First-principles data

CdHgZnS₃ [Imm2] was studied in DFT (LDA), where its electron effective mass equals 0.08 electron masses.
Ga₃Al₅Sb₈ [Cm] was studied in TPSS, where its electron effective mass equals 0.06 electron masses.